{"compound": "WMoTe4", "space_group": "P-6m2", "method": "DFT-LDA", "CBM effective mass [m_e]": 0.46}
{"compound": "MgCd2HgTe4", "space_group": "Pm", "method": "GLLB-SC", "CBM effective mass [m_e]": 0.09}
{"compound": "In2Al5AsSb4P2", "space_group": "Cm", "system": "uniaxial strain ε = +0.5% along [100]", "method": "GGA-PBEsol", "CBM effective mass [m_e]": 0.10}
{"compound": "HfSi3O8", "space_group": "C222", "method": "GGA-PBEsol", "remark": "doubtful", "CBM effective mass [m_e]": 0.45}
{"compound": "AlB7N8", "space_group": "Cm", "system": "under 2 GPa", "method": "r²SCAN+D3(BJ)", "CBM effective mass [m_e]": 1.63}
{"compound": "hafnium orthosilicate", "space_group": "Ima2", "method": "AM05", "CBM effective mass [m_e]": 2.22}
{"compound": "hafnium titanate", "space_group": "Pmmm", "method": "rSCAN", "CBM effective mass [m_e]": 0.94}
{"compound": "Föppl-structure dilithium peroxide", "system": "uniaxial strain ε = -0.5% along [11-20]", "method": "GGA-PBEsol", "CBM effective mass [m_e]": 0.89}
{"compound": "CuScW2O8", "space_group": "P2", "method": "DFT-LDA", "remark": "doubtful", "CBM effective mass [m_e]": 1.52}
{"compound": "YScAl2N4", "space_group": "P2/m", "method": "r²SCAN", "CBM effective mass [m_e]": 0.36}
{"compound": "HfGe2SiO8", "space_group": "Pmmm", "system": "at 7.5 GPa", "method": "GGA-PBE", "CBM effective mass [m_e]": 0.37}
{"compound": "cubic aluminium nitride", "space_group": "F-43m", "system": "-1% equibiaxial strain in (111)", "method": "PW91", "CBM effective mass [m_e]": 0.37}
{"compound": "InAl3O6", "space_group": "R3", "method": "PBEsol+D3(BJ)", "CBM effective mass [m_e]": 0.37}
{"compound": "BaAlSiH", "space_group": "P3m1", "system": "biaxially strained by +1% in the (0001) plane, cell otherwise fixed", "method": "revPBE", "CBM effective mass [m_e]": 0.32}
{"compound": "Pb2CuTeO6", "space_group": "I4/m", "system": "-1% biaxial strain in the (001) plane", "method": "r²SCAN", "remark": "doubtful", "CBM effective mass [m_e]": 1.81}
{"compound": "pyrochlore lanthanum hafnium oxide", "method": "GGA-PBE", "CBM effective mass [m_e]": 1.57}
{"compound": "orthorhombic zinc germanium dinitride", "space_group": "Pna2_1", "system": "biaxially strained by +4.5% in the (001) plane, cell otherwise fixed", "method": "GGA-PBEsol", "CBM effective mass [m_e]": 0.14}
{"compound": "GaAl3O6", "space_group": "R3", "method": "GGA-PBE", "CBM effective mass [m_e]": 0.38}
{"compound": "YGaAl2N4", "space_group": "P-42m", "system": "uniaxial strain ε = +1% along [001]", "method": "GGA-PBEsol", "CBM effective mass [m_e]": 0.23}
{"compound": "tungsten trisulphide", "space_group": "P4/ncc", "method": "revTPSS", "CBM effective mass [m_e]": 0.67}
{"compound": "barium titanium oxide", "space_group": "I4/m", "method": "r²SCAN", "remark": "doubtful", "CBM effective mass [m_e]": 3.79, "experiment": "BaTiO3 (P4mm): electron mass 6.5 m_e"}
{"compound": "corundum-type rhodium sesquioxide", "system": "+3% equibiaxial strain in (0001)", "method": "r²SCAN+D3(BJ)", "CBM effective mass [m_e]": 2.02}
{"compound": "MgSnF4", "space_group": "Pmn2_1", "method": "GLLB-SC", "remark": "doubtful", "CBM effective mass [m_e]": 1.58}
{"compound": "La5YO9", "space_group": "P3m1", "method": "AM05", "remark": "doubtful", "CBM effective mass [m_e]": 1.96}
{"compound": "Cs2Ni3P2I2", "space_group": "Fmm2", "system": "under 0.5 GPa", "method": "GGA-PBEsol", "CBM effective mass [m_e]": 0.77}
{"compound": "InAlSb2", "space_group": "P-4m2", "system": "uniaxial strain ε = +0.8% along [001]", "method": "GGA-PBEsol", "CBM effective mass [m_e]": 0.04}
{"compound": "NaLiNb2O6", "space_group": "R3", "system": "under 6 GPa", "method": "GGA-PBE", "CBM effective mass [m_e]": 1.66}
{"compound": "HfSnTe2Se2", "space_group": "C2", "method": "GLLB-SC", "CBM effective mass [m_e]": 0.52}
{"compound": "GeSi7C8", "space_group": "Cm", "system": "with the lattice vectors of SnSi7C8", "method": "r²SCAN", "remark": "doubtful", "CBM effective mass [m_e]": 0.35}
{"compound": "W3MoSe8", "space_group": "Pmm2", "system": "uniaxial strain ε = +2.4% along [010]", "method": "GFN1-xTB (tight binding)", "CBM effective mass [m_e]": 0.72}
{"compound": "beta-quartz silicon dioxide", "system": "uniaxial [1-100] strain of -4.5%, laterally clamped", "method": "GGA-PBEsol", "CBM effective mass [m_e]": 0.53, "experiment": "SiO2 (amorphous): electron mass 0.5 m_e (film, tunnelling effective mass, thermally grown thin oxide, Fowler-Nordheim tunnelling)"}
{"compound": "InAlO3", "space_group": "R32", "system": "uniaxial strain ε = +2.25% along [1-100]", "method": "GGA-PBEsol", "CBM effective mass [m_e]": 0.25}